Formula  Space group  System  Theory  Remark  Result
4H-SiC  -  point defect Cr_Si, 4H polytype, charge -2, spin 2, on the quasi-cubic site of Si, about C3v symmetry, nucleus: C with 4 Si at 1.87 to 1.92 Å, 4.8 Å from the atom with the most spin, mean of 3 alike  HSE  -  A_iso(¹³C) 1.46 MHz; dipolar part of the ¹³C hyperfine interaction, (A∥ − A_iso)/2 0.22 MHz; integrated spin magnetization in the atom's Voronoi volume 0.004 electrons; s-orbital spin population in the atom's PAW sphere 0.001 electrons; atomic p spin population ρ_p (PAW sphere) 0.001 electrons
cubic diamond (C)  -  point defect V_C, charge -1, spin 3/2, about Td symmetry, nucleus: C with 4 C at 1.54 to 1.55 Å, 2.44 Å from the atom with the most spin, mean of 12 alike  r²SCAN on HSE06 geometries  in a test radical the isotropic part was over 25% off the all-electron value  A_iso(¹³C) 11.7 MHz; dipolar part of the ¹³C hyperfine interaction, (A∥ − A_iso)/2 1.50 MHz
alpha-quartz SiO2  -  C_O-C_O pair, charge -1, spin 1/2, about C1 symmetry, nucleus: C with 1 C at 1.48 Å and 2 Si at 1.80 to 1.82 Å, part of the defect, 1.48 Å from the atom with the most spin  HSE  -  A_iso(¹³C) 25.2 MHz; dipolar part of the ¹³C hyperfine interaction, (A∥ − A_iso)/2 33.0 MHz; integrated spin magnetization in the atom's Voronoi volume 0.367 electrons; s-orbital spin population in the atom's PAW sphere 0.009 electrons; atomic p spin population ρ_p (PAW sphere) 0.171 electrons
diamond cubic Si  Fd-3m  In on Si's site next to interstitial C, charge 0, spin 1/2, about Cs symmetry, nucleus: C with 3 Si at 1.80 to 1.83 Å, part of the defect and with the most spin  DD-PBE0 on HSE06 geometries  sensitive to the k-mesh; rough, as it's sensitive to the k-mesh  A_iso(¹³C) 40.8 MHz; dipolar part of the ¹³C hyperfine interaction, (A∥ − A_iso)/2 41.6 MHz
HfZrO4  Pc  C on O's site, polar orthorhombic phase, Hf and Zr in alternate (001) planes, charge +1, spin 1/2, on the O site with 2 Hf and 2 Zr at a mean 2.19 Å, about C1 symmetry, nucleus: C with 1 O at 1.43 Å, 2 Zr at 2.23 to 2.26 Å and 2 Hf at 2.36 to 2.53 Å, part of the defect and with the most spin  DD-PBE0 on HSE06 geometries  this charge is never the stable one  A_iso(¹³C) 51.2 MHz; dipolar part of the ¹³C hyperfine interaction, (A∥ − A_iso)/2 61.8 MHz; integrated spin magnetization in the atom's Voronoi volume 0.636 electrons
beta-Si3N4  P6_3/m  B_Si-C_N pair, charge +1, spin 1/2, on the N site with 3 Si at a mean 1.73 Å, about C1 symmetry, nucleus: C with 1 N at 1.54 Å and 2 Si at 1.88 Å, part of the defect and with the most spin  HSE  -  A_iso(¹³C) 139 MHz; dipolar part of the ¹³C hyperfine interaction, (A∥ − A_iso)/2 71.2 MHz; integrated spin magnetization in the atom's Voronoi volume 0.746 electrons; s-orbital spin population in the atom's PAW sphere 0.033 electrons; atomic p spin population ρ_p (PAW sphere) 0.392 electrons
m-HfO2  -  C_O-V_O pair, charge +1, spin 1/2, on the O site with 4 Hf at a mean 2.20 Å and the O site with 3 Hf at a mean 2.08 Å, about C1 symmetry, nucleus: C with 4 Hf at 2.12 to 2.37 Å, part of the defect and with the most spin  r²SCAN on HSE06 geometries  this charge is never the stable one; in a test radical the isotropic part was over 25% off the all-electron value  A_iso(¹³C) 79.7 MHz; dipolar part of the ¹³C hyperfine interaction, (A∥ − A_iso)/2 59.5 MHz